Calculated properties

Rb3K2AgSb2 (R-3m) | MACE-MPA-0 (machine-learned potential) | bulk elastic modulus 16 GPa
RuCu8Al3 (P3m1, #156), substitutional gold on the copper site (Au_Cu) (site 1 of 8), 12.5% Au doping | DFT-PBEsol | D(E) averaged from about 0.4 eV below to about 0.4 eV above EF 0.405 states/eV per atom
In4SnO8 (C2/m, #12), neutral indium vacancy (V_In) (4-fold site), 26-atom supercell | mBJ | M_tot per cell 3 μB | largest on-site spin moment 0.790 μB
ScZrCu4Ga2 (P-6m2, #187), neutral scandium-on-gallium antisite (Sc_Ga), 32-atom supercell | SOGGA | D(E) averaged from about 0.4 eV below to about 0.4 eV above EF 0.483 states/eV per atom
AlB2 (P6/mmm), Si substituting for Al, 1 in 8 | DFT (LDA) (remark: doubtful: it includes the strain energy of another functional's geometry) | ΔE_sub 1.8 eV
FeCo3Pt (P21/m) | DFT-PBEsol | net spin moment 1.6 μB per atom
BaZnGa (P63/mmc), Ca substituting for Ba, 1 in 8 | DFT-r2SCAN | length of lattice vector a 4.387 Å | length of lattice vector c 10.08 Å | ⟨dNN⟩ (dopant site, 12-fold coordination) 3.505 Å | relative variation of the volume per atom -2.457 %
Sc4Sb4Se3S (I4mm, #107) | DFT-HSE06 (remark: doubtful: it includes the strain energy of another functional's geometry) | formation energy from the elements -1.2 eV per atom
Ge5S2Se2Te (010) (Cm, #8), film 7.8 angstroms in thickness | DFT-r2SCAN (remark: doubtful: it includes the strain energy of another functional's geometry) | E_surf 0.1 J m⁻²
CaBi2O4 (001) (C2/m, #12), film 6.1 angstroms in thickness | DFT-HSE06 | VBM depth below vacuum 6.3 eV
ordered Sn0.8Ge0.2Te (R-3m, #166) | DFT-PBEsol | volume 30 Å3/atom
calcium tellurate (Pbcn, #60), substitutional copper on the calcium site (Cu_Ca), sublattice concentration 1/8 | DD-PBE0 | calculated E_LUMO − E_HOMO 5.064 eV | M_tot per cell 1 μB | largest on-site spin moment 0.825 μB